* gaseous RuCpCl(CO)⁻, anion of: carbonylchloro(cyclopentadienyl)ruthenium: ωB97M-V//ωB97X-D3(BJ) ground-state multiplicity 2
* gaseous Hf(NMe2)2⁻, anion of: bis(dimethylamido)hafnium: ωB97M-V//ωB97X-D3(BJ) (remark: more diffuse functions might bind the anion more; the ion is at best metastable) ground-state multiplicity 2
* gaseous ZrCp(NMe2)⁺, rearranged, cation of: (cyclopentadienyl)(dimethylamido)zirconium: ωB97M-V//ωB97X-D3(BJ) ground-state multiplicity 2
* gaseous CoCp(N2)⁻, anion of: (cyclopentadienyl)(dinitrogen)cobalt: ωB97M-V//ωB97X-D3(BJ) (remark: spin-contaminated) ground-state multiplicity 2